First-principles data

amorphous Ca₀.₄Si₀.₃₈Al₀.₂₂O₀.₈₅₇N₀.₄₂₂ by r2SCAN with HSE06's shift (remark: a learned potential made the glass) => computed Tauc bandgap Eg 4.98 eV, refractive index at 633 nm 1.800
amorphous (ZrO₂)₀.₇₄₃(La₂O₃)₀.₀₉₃(SiO₂)₀.₁₆₄ by r2SCAN with HSE06's shift (remark: a learned potential made the glass) => computed Tauc bandgap Eg 5.28 eV, refractive index at 633 nm 2.083
amorphous Zr₀.₅₆Al₀.₄₄O₀.₈₁₇N₀.₆₄₂ by r2SCAN with HSE06's shift (remark: a learned potential made the glass) => computed Tauc bandgap Eg 3.37 eV, refractive index at 633 nm 2.310
amorphous Hf₀.₅₈Al₀.₄₂O₁.₁₇₂N₀.₄₁₂ by r2SCAN with HSE06's shift (remark: a learned potential made the glass) => computed Tauc bandgap Eg 4.08 eV, refractive index at 633 nm 2.115
amorphous (SiO₂)₀.₇₃₄(Na₂O)₀.₁₈₃(CaO)₀.₀₈₃ by r2SCAN with HSE06's shift (remark: a learned potential made the glass) => computed Tauc bandgap Eg 5.79 eV, refractive index at 633 nm 1.507
amorphous (SiO₂)₀.₇₄(ZnO)₀.₂₆ by r2SCAN with HSE06's shift (remark: a learned potential made the glass) => computed Tauc bandgap Eg 5.10 eV, refractive index at 633 nm 1.540
amorphous (ZrO₂)₀.₇₆(BaO)₀.₁₇(TiO₂)₀.₀₇ by r2SCAN with HSE06's shift (remark: a learned potential made the glass) => computed Tauc bandgap Eg 4.84 eV, refractive index at 633 nm 2.111
amorphous Sb22Si19Ge12Te47 by r2SCAN with HSE06's shift (remark: a learned potential made the glass; this method failed a lab check: Tauc gap, between like materials) => computed Tauc bandgap Eg 0.664 eV
amorphous Hf₀.₆₂Si₀.₃₈O₁.₀₆₃N₀.₆₂₄ by r2SCAN with HSE06's shift (remark: a learned potential made the glass) => computed Tauc bandgap Eg 3.90 eV, refractive index at 633 nm 2.143
a-Si18.6Al10.2Mg10.2Sr5.3O31.2N24.5 by r2SCAN with HSE06's shift (remark: a learned potential made the glass) => computed Tauc bandgap Eg 4.66 eV, refractive index at 633 nm 1.812
amorphous Ag₇Ge₉Te₈₄ (at.%) by r2SCAN with HSE06's shift (remark: a learned potential made the glass; this method failed a lab check: Tauc gap, between like materials) => computed Tauc bandgap Eg 0.481 eV
amorphous (SiO₂)₀.₇₅₄(Al₂O₃)₀.₀₉₃(ZrO₂)₀.₁₅₃ by r2SCAN with HSE06's shift (remark: a learned potential made the glass) => computed Tauc bandgap Eg 5.81 eV, refractive index at 633 nm 1.572
amorphous (La₂O₃)₀.₄₂₁(Ta₂O₅)₀.₂₃₁(TiO₂)₀.₃₄₇ by r2SCAN with HSE06's shift (remark: a learned potential made the glass) => computed Tauc bandgap Eg 4.75 eV, refractive index at 633 nm 2.103
amorphous Ta57Hf36Si7 oxide by r2SCAN with HSE06's shift (remark: a learned potential made the glass) => computed Tauc bandgap Eg 4.93 eV, refractive index at 633 nm 2.033
amorphous Al63Hf30Ti7 oxide by r2SCAN with HSE06's shift (remark: a learned potential made the glass) => computed Tauc bandgap Eg 4.46 eV, refractive index at 633 nm 1.870
amorphous (HfO₂)₀.₅₁₃(Al₂O₃)₀.₁₆₄(Ta₂O₅)₀.₁₅₁(ZrO₂)₀.₁₇₁ by r2SCAN with HSE06's shift (remark: a learned potential made the glass) => computed Tauc bandgap Eg 5.04 eV, refractive index at 633 nm 2.043
amorphous Ti58Al16Zr16Ge10 oxide by r2SCAN with HSE06's shift (remark: a learned potential made the glass) => computed Tauc bandgap Eg 4.20 eV, refractive index at 633 nm 2.211
amorphous Sn₈Ge₂₆Te₂₁Se₄₅ (at.%) by r2SCAN with HSE06's shift (remark: a learned potential made the glass; this method failed a lab check: Tauc gap, between like materials) => computed Tauc bandgap Eg 0.736 eV
amorphous (La₂O₃)₀.₂₉(TiO₂)₀.₄(WO₃)₀.₃₁ by r2SCAN with HSE06's shift (remark: a learned potential made the glass) => computed Tauc bandgap Eg 4.37 eV, refractive index at 633 nm 2.102
amorphous (ZrO₂)₀.₉₃₆(Sc₂O₃)₀.₀₆₄ by r2SCAN with HSE06's shift (remark: a learned potential made the glass) => computed Tauc bandgap Eg 5.13 eV, refractive index at 633 nm 2.169
amorphous As31Si13Se56 by r2SCAN with HSE06's shift (remark: a learned potential made the glass; this method failed a lab check: Tauc gap, between like materials) => computed Tauc bandgap Eg 1.85 eV
amorphous (HfO₂)₀.₇₃₄(La₂O₃)₀.₂₀₉(Y₂O₃)₀.₀₅₇ by r2SCAN with HSE06's shift (remark: a learned potential made the glass) => computed Tauc bandgap Eg 5.44 eV, refractive index at 633 nm 2.066
amorphous (TiO₂)₀.₅₂₄(GeO₂)₀.₄₂₉(Ta₂O₅)₀.₀₄₇ by r2SCAN with HSE06's shift (remark: a learned potential made the glass) => computed Tauc bandgap Eg 4.42 eV, refractive index at 633 nm 2.051
amorphous (Ta₂O₅)₀.₉₅(Y₂O₃)₀.₀₅ by r2SCAN with HSE06's shift (remark: a learned potential made the glass) => computed Tauc bandgap Eg 4.69 eV, refractive index at 633 nm 2.124